DFT results

Compound, Functional, Remark, "Formation energy (against CH4(g), H2O(g) and H2(g)) [eV]"
CH₂C(CH)C(CH₂)O on the (101̄1) surface of ruthenium, rev-vdW-DF2, this method missed its lab check, 3.71